First-principles data

formula & case & method & remark & out-of-plane IR intensity per cell [km/mol] \\
\hline
(101) surface of α-cristobalite SiO2 with 4.9 Q³ silanols/nm² & band of the antisymmetric C-H stretch of CH3 bonded to N (the lower in wavenumber of 2 such; 3 modes per cell) at the reacting site after the step Zn-O-H* + Hf(NMe2)4 → Zn-O-Hf(NMe2)3* + HNMe2 (earlier: ZnMe2 binds at O-H and loses Me as CH4, then H2O replaces the grafted group's Me with OH, releasing CH4), 1.6 nm² cell & r2SCAN+rVV10 & not checked against measurements; the product may have lower forms & 17 \\
clean 2×1-reconstructed Si(001) surface & band of the Si-H stretch of SiH2 bonded to C and Si (2 modes per cell) at the reacting site after the step SiH3CH3(g) → SiH2CH3* + H* (at the two atoms of one dimer (bare Si and bare Si)), 2.4 nm² cell & r2SCAN+rVV10 & not checked against measurements; the product may have lower forms & 14 \\
β-Si3N4(0001) with 6.0 NH2/nm² and 6.0 NH/nm² & band of the bend of NH bonded to Hf and N (mixed with the twist of NH2 bonded to Hf and N; one mode per cell) at the reacting site after the step N-HfCl3* + N2H4 → N-HfCl2(NHNH2)* + HCl (earlier: HfCl4 binds at N-H and loses Cl as HCl), 1.5 nm² cell & rev-vdW-DF2 & not checked against measurements; the product may have lower forms & 1.8 \\
amorphous InGaZnO4 surface with 6.9 OH groups per nm² & band of the Al-O stretch of O bonded to Al, In and Zn (mixed with the skeletal bend at Al bonded to Cl and three O; Zn-O stretch of O bonded to Al, In and Zn; the lower in wavenumber of 2 such; one mode per cell) at the reacting site after the step O-H* + O-AlCl2* → (O)2AlCl* + HCl (earlier: AlCl3 monomer binds at O-H and loses Cl as HCl), 1.2 nm² cell & r2SCAN+rVV10 & not checked against measurements; one small patch, and a learned potential made the glass; other bonds also changed, which the equation doesn't show; the product may have lower forms & 21 \\